Simulation summary

| compound | symmetry | case | theory | result |
|---|---|---|---|---|
| (010)-oriented CoCdF4 surface | Cmmm, No. 65 | 6.9 Å film | RPBE | conduction band minimum below the vacuum level 4.9 eV |
| Al5PAs4 | Imm2 | (100) surface, 4.0 Å film | PBEsol | theoretical bandgap 2.0 eV |